Within r2SCAN, the Al2SeO6(101) surface in Pnnm, No. 58 (outermost layer O, subsurface AlO) is found to have a tensile surface stress averaged over directions of -0.7 N/m.
Within r2SCAN, the delafossite CuTaN2(01-12) surface (outermost layer N, subsurface CuTa) is found to have a tensile surface stress averaged over directions of 0.5 N/m.